With HSE, we obtain for RhCo₃ in P6₃/mmc, No. 194 a calculated VBM–CBM gap of 0.00 eV.

With PET-OMat-S (machine-learned potential), we obtain for MgHfZn₂ in Fm3̄m, No. 225 a bulk elastic modulus of 82 GPa.

Calculations on Te-site Bi (Bi_Te) (next to 3 Hf) in a sheet of Hf₂TiSe₂Te₄ (1 in 12) with v2-sregTM yield a D(E) averaged from about 0.4 eV below to about 0.4 eV above EF of 0.328 states/eV per atom.

With r²SCAN+D3(BJ), we obtain for As substituting for Se (site 3 of 6) in NbWMoSe6 in Cm (1 in 18) a substitution energy of 1.57 eV.

Calculations on IrZn₂Ge in P6₃/mmc, No. 194 with r²SCAN yield a D(E) averaged from about 0.2 eV below to about 0.2 eV above EF of 0.183 states/eV per atom.

With optPBE-vdW, we obtain for Mn₆Fe₄CoGe in Amm2, No. 38 a calculated VBM–CBM gap of 0.00 eV.

Calculations on the (112̄0) surface plane of Al₄NP₃ in R3m, No. 160 (3.7 Å film) with DFT-LDA yield an electron affinity (EA) of 3.88 eV.

With r²SCAN, we obtain for As substituting for P in LaPd5P in P4/mmm (1 in 4) a D(E) averaged from about 0.4 eV below to about 0.4 eV above EF of 0.360 states/eV per atom.

With BLYP, we obtain for P-site S (S_P) in IrPTe in Pca2₁, No. 29 (1 in 8) (remark: doubtful: it includes the strain energy of another functional's geometry) a substitution energy of 1.10 eV.

With r²SCAN, we obtain for Ba₂Rh in P4₂/mnm, No. 136 a D(E) averaged from about 0.2 eV below to about 0.2 eV above EF of 1.024 states/eV per atom.

With optB86b-vdW, we obtain for Co₂VSiGe in Cmcm, No. 63 (remark: doubtful: it includes the strain energy of another functional's geometry) a formation energy of -0.14 eV atom⁻¹.

Calculations on the (101̄0) surface plane of kotulskite (PdTe) (7.2 Å film) with r²SCAN yield a mean nearest-neighbor separation of 2.733 Å, a film thickness (nucleus to nucleus) of 5.765 Å and a smallest interatomic separation of 2.716 Å.